Simulation summary

crystal, space group, case, method, remark, result
Cs2NaScH6, Fm-3m, "(110) surface, 12.5 Å film", rSCAN, doubtful: it includes the strain energy of another functional's geometry, surface energy 0.32 J m-2
SrTiSn3, P63/mmc, "(11-20) surface, 3.5 Å film", HSE06 hybrid DFT, -, computed band gap 0.00 eV
Si1 Ti1 Zr1, -, "(001)-oriented film, thickness ≈ 7 Å, indices referred to the ordered cell, Hf substituted for the outermost Zr", DFT (PBEsol), -, work function φ 3.44 eV
tetragonal Ba1 Bi2 Mg1, "P4/nmm, tetragonal", "(100) facet, 9.3 Å slab", DFT (PBEsol), -, surface energy 0.56 J m-2
tetragonal Fe2 Ge1 Mn1 N1, "I4/mcm, tetragonal", -, WC, not the ground state, total magnetic moment per atom 0.21 μB/atom
tetragonal Au1 Pt5, "P4/mmm, tetragonal", -, HSE06 hybrid DFT, -, density of electronic states g(E) within roughly 0.2 eV on either side of the Fermi level 0.996 states/eV per atom
trigonal Cd4 Hg2 Se3 Te3, "P3m1, trigonal", "mercury-site silver (AgHg) (next to 1 Se and 3 Te), substitution level 1/6", HSE06 hybrid DFT, doubtful, total spin moment per cell 0.000 μB; largest single-site spin moment (m_max) 0.000 μB
AgP2BiSe6, R-3, "sheet, 2 layers", r²SCAN+rVV10, -, E_vac − E_VBM 5.74 eV